Simulation summary

| crystal | space group | case | theory | remark | result |
|---|---|---|---|---|---|
| Hf6C4As | Cmcm | - | r²SCAN | - | N(EF) with SOC 0.15 per eV per atom |
| Zn4TeSe3 | P-43m, cubic | neutral point defect Va_Zn, Zn-rich | r²SCAN+rVV10 | - | formation energy before geometry optimization 3.44 eV |
| Cd2SnSiAs4 | I-4 | Co on Sn's site | r²SCAN+rVV10 with HSE06 band edges | - | number of unpaired electrons in the +1 charge state 0.00; number of unpaired electrons in the 0 charge state 1; number of unpaired electrons in the -1 charge state 2; number of unpaired electrons in the -2 charge state 3 |
| Cd0.875Rh0.125Se | P63mc, hexagonal | random substitutional alloy | r²SCAN+rVV10 | - | mean magnitude of ms(Rh) inside atomic spheres 0.86 μ_B |
| Ag2GaAlS4 | I-4 | Al vacancy | r²SCAN with HSE06 band edges | - | number of unpaired electrons in the +2 charge state 1; number of unpaired electrons in the +1 charge state 0.00; number of unpaired electrons in the 0 charge state 1; number of unpaired electrons in the -1 charge state 2; number of unpaired electrons in the -2 charge state 1; number of unpaired electrons in the -3 charge state 0.00 |
| SiS0.222Se1.778 | Ibam, orthorhombic | random substitutional alloy | r²SCAN+rVV10 | - | cell volume per atom 27.6 A^3/atom |
| ABW-type RbAlSiO4 | - | point defect Ti_Al, in the growth that favours it most | r²SCAN with HSE06 band edges | - | formation energy for EF in the middle of the band gap -0.42 eV |
| BiO(IO3) | Pca21, orthorhombic | point defect Va_Bi | r²SCAN+rVV10 with HSE06 band edges | - | no-phonon line energy for electron trapping by the defect in charge state +1 1.98 eV; Franck–Condon shift for electron capture at charge +1 1.58 eV; mean phonon energy Eph for capture of an electron by the +1 charge state 74 meV; classical electron capture barrier ΔEb (initial charge +1) 0.02 eV |
| DyAl3Cl12 | P3112, trigonal | point defect Va_Cl, site 6c at 0.01 0.18 0.51, in the growth that favours it most | r²SCAN+rVV10 with HSE06 band edges | - | formation energy for EF in the middle of the band gap 0.95 eV |
| Bi4SeS5 | C2/m, monoclinic | (1 1 -2) face, Bi2S2-terminated, with SeS beneath, from the bulk band edges | HSE06 | - | electron affinity (EA) 4.39 eV |
| KCaF3 | Pnma, orthorhombic | point defect S_F, site 8d at 0.21 0.54 0.71 | r²SCAN with HSE06 band edges | further charges may be stable | (2+/3+) defect level above the top of the valence band 2.37 eV; (2+/3+) defect level below the bottom of the conduction band 6.60 eV; (1+/2+) defect level above the top of the valence band 2.71 eV; (1+/2+) defect level below the bottom of the conduction band 6.25 eV; (0/1+) defect level above the top of the valence band 3.45 eV; (0/1+) defect level below the bottom of the conduction band 5.51 eV |
| KPO3 | P21/c, monoclinic | point defect K_i | HSE06 | further charges may be stable | (0/1+) defect level above the top of the valence band 6.17 eV; (0/1+) defect level below the bottom of the conduction band 0.87 eV |
| modified-fluorite RuO2 | - | (1 1 0) face, O-terminated, with Ru2O2 beneath | r²SCAN | - | outward displacement of the outermost O atoms relative to the slab centre 0.04 Å |
| InGaAs2 | - | B migration by the interstitial mechanism, ordered zinc-blende, charge +1 | RPA+ on r²SCAN's orbitals | - | barrier height for (0 0 1) in-plane migration 0.99 eV |
| AgBiFe2O6(O2) | P1, triclinic | - | r²SCAN | - | E_form -0.93 eV atom⁻¹ |
| monoclinic ZrO2 | - | F_O–La_Zr center | PBE0 | - | (0/1+) defect level above the top of the valence band 0.91 eV |
| AgMgNiF6 | C2/c, monoclinic | (0 1 1) face, F-terminated, with 2 F beneath | r²SCAN+U | - | specific surface energy 0.50 J m-2 |
| Y3Co4B4N3 | I4/mmm, tetragonal | (0 0 1) face, N-terminated, with Y beneath | r²SCAN | - | direction-averaged surface stress (tensile positive) 3.5 N/m |
| chalcopyrite CuInS2 | - | point defect S_In | r²SCAN with HSE06 band edges | - | (0/1+) defect level above the top of the valence band 0.43 eV; (0/1+) defect level below the bottom of the conduction band 0.76 eV; (1-/0) defect level above the top of the valence band 0.83 eV; (1-/0) defect level below the bottom of the conduction band 0.36 eV |
| Nb3Te4 | P63/m, hexagonal | neutral point defect Va_Nb, Nb-rich | r²SCAN+rVV10 | - | energy of formation 1.49 eV |
| ZrSe3 | P21/m, monoclinic | point defect Va_Se, site 2e at 0.61 0.25 0.83, in the growth that favours it most | r²SCAN+rVV10 with HSE06 band edges | - | E_f(q = 0, EF = E_VBM) 0.57 eV |
| Hf3ZrS8 | R-3m | interstitial Zr | r²SCAN+rVV10 with HSE06 band edges | further charges may be stable | zero-phonon line (ZPL) for hole capture at q = +3 0.92 eV; relaxation energy for hole capture in charge state +3 0.35 eV; avg. phonon energy (h⁺ capture at q = +3) 31 meV; Huang–Rhys factor (lower bound) for hole capture in the +3 charge state 11.2; classical hole capture barrier from the configuration coordinate diagram (initial charge +3) 0.23 eV; peak photon energy emitted if hole capture by the +3 charge state is radiative 0.57 eV |
| FeF3 | Pm-3m | (111) surface, ending in half a plane of F over Fe | r²SCAN+U | - | height of occupied surface states above the valence-band maximum (VBM) 1.78 eV; direction-averaged surface stress (tensile positive) 0.2 N/m |
| chalcopyrite CuInTe2 | - | point defect Va_Cu, in the growth that favours it most | r²SCAN+rVV10 with HSE06 band edges | - | E_f(q = 0, EF = E_VBM) 0.35 eV; E_f(q = -1, EF = E_VBM) 0.39 eV |